Calculations on an O atom (bonded to 1 In and 3 Zn; 3.61 Å from the defect) at an O vacancy (charge +2; the missing O was bonded to 1 In and 2 Zn; nearest metals Zn at 1.9 Å, Zn at 2.3 Å, In at 2.4 Å, Zn at 3.3 Å and In at 3.3 Å) in amorphous InGaZnO4 (cooled at 270 K/ps) with LAK on r2SCAN geometries (remark: such values missed their lab check; a learned potential made the glass) yield a quadrupole coupling C_Q of ¹⁷O of 1.91 MHz.